{"compound": "Ta5ZrC6", "space_group": "C2/m", "method": "r2SCAN meta-GGA", "energy of formation [eV per atom]": -0.76}
{"compound": "CaB2C2", "space_group": "I4/mcm", "method": "HSE06 hybrid DFT", "energy of formation [eV per atom]": -0.35}
{"compound": "AlS", "space_group": "R3m", "method": "r2SCAN+rVV10", "volume [Å³ per atom]": 21.8}
{"compound": "CuAlTeSe", "space_group": "Cc", "method": "HSE06 hybrid DFT", "computed band gap [eV]": 2.18}
{"compound": "Al3La4O10", "space_group": "I4/mmm", "method": "r2SCAN, from the optical spectrum", "plasma energy of the free electrons [eV]": 1.59}
{"compound": "IrNbGe", "space_group": "Pnma", "method": "r2SCAN, from the optical spectrum", "plasma energy of the free electrons [eV]": 1.82}
{"compound": "BaTiO3", "space_group": "Amm2", "method": "DD-RSH-CAM with spin-orbit coupling", "computed excess of the least direct gap over the band gap by DD-RSH-CAM [eV]": 0.42}
{"compound": "ZnCu2GeTeS3", "space_group": "P1", "system": "temperature: 600, bands: hse06, carriers: electrons, doping: 19", "method": "AMSET without the carriers' screening of phonons (r2SCAN's bands fitted to HSE06's, with spin-orbit coupling)", "Seebeck coefficient with 10¹⁹ electrons per cm³ at 600 K by AMSET [μV/K]": -254, "peak power factor with electrons at 600 K by AMSET [μW/(cm K²)]": 12.9, "peak power factor with electrons at 600 K by AMSET along the best axis [μW/(cm K²)]": 14.9, "ratio of the best axis's peak power factor with electrons at 600 K by AMSET to the worst axis's at that doping": 1.3, "peak figure of merit with electrons at 600 K for an assumed lattice": 0.54}